Compound & Case & Method & Remark & Highest filled level relative to the wurtzite phase's (aligned at the anions) [eV] & Lowest empty level relative to the wurtzite phase's (aligned at the anions) [eV] \\
\hline
zinc blende GaN & relaxed lattice, no epitaxial constraint & HSE06 on r²SCAN+rVV10 geometries & not checked against measurements & 0.01 & -0.19 \\
Gd-doped layered hexagonal Al$_{0.67}$Sc$_{0.33}$N (8.33% of cation sites, layers held flat) & cell and ions relaxed to zero stress, single Al$_{28}$Sc$_{16}$Gd$_4$N$_{48}$ SQS cell & HSE06 on r²SCAN+rVV10 geometries & not checked against measurements; 4f levels left out & 1.17 & -0.80 \\
GaN:Zn,Si (8.33 and 8.33 cat%, respectively), layered hexagonal structure with the layers fixed flat & cell and ions relaxed to zero stress, single Ga$_{40}$Zn$_4$Si$_4$N$_{48}$ SQS cell & HSE06 on r²SCAN+rVV10 geometries & not checked against measurements & 0.14 & -0.04 \\
zb-GaN:Zn,Si with Zn on 16.7% and Si on 16.7% of cation sites & cell and ions relaxed to zero stress, single Ga$_{32}$Zn$_8$Si$_8$N$_{48}$ SQS cell & HSE06 on r²SCAN+rVV10 geometries & not checked against measurements & -0.36 & -0.11 \\
calcium and zirconium co-doped AlN, rocksalt phase, at 16.7% and 16.7% of the cation sites, respectively & cell and ions relaxed to zero stress, single Al$_{32}$Ca$_8$Zr$_8$N$_{48}$ SQS cell & HSE06 on r²SCAN+rVV10 geometries & not checked against measurements & 0.05 & -0.05 \\
layered hexagonal (held flat) AlN with B on 12.5% of the cation sites & stress-free, one quasi-random Al42B6N48 cell & HSE06 on r²SCAN+rVV10 geometries & not checked against measurements & 1.23 & -0.08 \\
calcium and germanium co-doped AlN, rocksalt phase, at 12.5% and 12.5% of the cation sites, respectively & cell and ions relaxed to zero stress, single Al$_{36}$Ca$_6$Ge$_6$N$_{48}$ SQS cell & HSE06 on r²SCAN+rVV10 geometries & not checked against measurements & 0.39 & 0.08 \\
zincblende ZnO with 50% Mg cation substitution & cell and ions relaxed to zero stress, single Zn$_{24}$Mg$_{24}$O$_{48}$ SQS cell & HSE06 on r²SCAN+rVV10 geometries & not checked against measurements & -0.24 & -0.03 \\
zb-GaN:Ca,Zr with Ca on 25% and Zr on 25% of cation sites & cell and ions relaxed to zero stress, single Ga$_{24}$Ca$_{12}$Zr$_{12}$N$_{48}$ SQS cell & HSE06 on r²SCAN+rVV10 geometries & not checked against measurements & -0.05 & -0.30 \\
rock salt AlN with Sc on 16.7% of the cation sites & stress-free, one quasi-random Al40Sc8N48 cell & HSE06 on r²SCAN+rVV10 geometries & not checked against measurements & 1.11 & -0.31 \\
zb-GaN:Ca,Si with Ca on 12.5% and Si on 12.5% of cation sites & cell and ions relaxed to zero stress, single Ga$_{36}$Ca$_6$Si$_6$N$_{48}$ SQS cell & HSE06 on r²SCAN+rVV10 geometries & not checked against measurements & -0.15 & -0.06 \\
layered hexagonal (held flat) AlN with Zn on 25% of the cation sites and Ti on 25% of the cation sites & stress-free, one quasi-random Al24Zn12Ti12N48 cell & HSE06 on r²SCAN+rVV10 geometries & not checked against measurements & 0.46 & -0.28 \\